Simulation summary

We ran optB88-vdW on trigonal Ti₂VCN₂ (No. 164) (uniaxial [0001] strain of -1.6%) (remark: doubtful) and found that its theoretical E_gap is 0.00 eV.
When w-BN (-2.4% strain along the [112̄0] axis, no transverse cell relaxation) is calculated with GFN1-xTB (tight binding), the energy relative to the unstrained structure is 10.07 meV per atom and the σ (uniaxial, tension positive) is -23.31 GPa.
We ran PET-OMat-S (machine-learned potential) on monoclinic V₃Co₃SnGeSi₂ (No. 6) (remark: without LO-TO splitting) and found that its highest-frequency Γ mode without LO–TO splitting is 441 cm^-1.
We ran DFT (PBE) on orthorhombic CuPbAlAs₂ (No. 47) and found that its volume is 26.6 Å³/atom.
We ran DFT (r2SCAN) on tetragonal AlCu (No. 123) (+2% (110) biaxial strain, out-of-plane dimension fixed) and found that its theoretical E_gap is 0.00 eV. As measured, unstrained AlCu (body-centered orthorhombic) has a band gap of 0 eV (metallic, no gap).
We ran DFT (PBE) on WCrO6 (P4/mmm) and found that its density is 5.248 g cm⁻³, its average distance from each atom to its closest neighbor is 1.851 Å, its unit-cell edge length a is 3.758 Å, its lattice constant c is 7.433 Å and its mean bond length between the Cr site and its 6 nearest neighbours is 1.854 Å.
We ran DFT (r2SCAN) on hexagonal Nb₂CGe (No. 194) (keeping the Nb₂CSn lattice) and found that its theoretical E_gap is 0.00 eV. Experimentally, unstrained Nb2CGe (P63/mmc) has a band gap of 0 eV (a metal, no gap).
We ran DFT (PBEsol) on tetragonal Ba₄ZrTiSn₂O₁₂ (No. 139) (+2% (100) biaxial strain) and found that its volume is 14.3 Å³/atom.
When tetragonal PbWO₄ (No. 141) is calculated with DFT (LDA), the electron effective mass m* is 0.87 m₀.
When vacancy-ordered double perovskite Cs2SnCl6 (Fm-3m) is calculated with GLLB-SC, the electron effective mass m* is 0.86 m₀.
We ran DFT (PBEsol) on cubic In₃Bi (No. 225) (keeping the Li₃Bi lattice) and found that its lowest q = 0 optical phonon frequency ν_opt (minus sign if imaginary) is 147.2 cm^-1.
We ran DFT (PBE) on tetragonal PbSi₄Ge₅ (No. 119) (+1% (001) biaxial strain) and found that its volume is 24.2 Å³/atom.